First-principles data

(101) surface of α-cristobalite SiO₂ with a single-silanol density of 4.9 nm⁻², C atom (in C5CrO5; bonded to O and Cr; C-O 1.15 Å, C-Cr 1.89 Å; one of 4 alike) of the adsorbed product of the step Cr(CO)6 → Cr(CO)5* + CO, coverage 0.61 per nm² by PBEsol ΔSCF on r2SCAN+rVV10 geometries (remark: not checked against measurements; the product may have lower forms; less sure, as electrons probably drifted into a level that the hole pulls down) → core-level C 1s binding-energy shift (relative to C bonded to O and Cr in gaseous Cr(CO)6) -1.22 eV
am-HfO₂ with a surface OH concentration of 6.7 per nm², C atom (bonded to 3 H and N; one of 10 alike) of intact adsorbed Ta(NMe2)5, coverage 0.84 per nm² by PBEsol ΔSCF on r2SCAN+rVV10 geometries (remark: not checked against measurements; one small patch, and a learned potential made the glass; a bond of the surface opens) → core-level C 1s binding-energy shift (relative to C bonded to 3 H and N in gaseous Ta(NMe2)5) -0.73 eV
pristine monoclinic ZrO₂(1̄11), C atom (bonded to 2 H, C and Ga; C-C 1.53 Å, C-Ga 1.99 Å) of intact adsorbed GaEt3, coverage 0.75 per nm² by PBEsol ΔSCF on r2SCAN+rVV10 geometries (remark: not checked against measurements) → core-level C 1s binding-energy shift (relative to C bonded to 2 H, C and Ga in gaseous GaEt3) -1.27 eV
hydroxylated α-Al₂O₃(0001) surface with 15.3 bridging OH groups per nm², C atom (bonded to 2 H, O and C; C-O 1.41 Å, C-C 1.52 Å; one of 3 alike) of intact adsorbed Ti(OEt)4, coverage 0.73 per nm² by PBEsol ΔSCF on r2SCAN+rVV10 geometries (remark: not checked against measurements) → core-level C 1s binding-energy shift (relative to C bonded to 2 H, O and C in gaseous Ti(OEt)4) -0.77 eV